DFT results

Q: What does PBEsol, from the optical spectrum give for TaRu3C (Pm-3m) (wavelength: 633, thickness: 10)?
A: The intraband plasma energy ħω_p is 4.27 eV.

Q: What does r²SCAN, from the optical spectrum give for CsAu4 (#69)?
A: The intraband plasma energy ħω_p is 5.52 eV.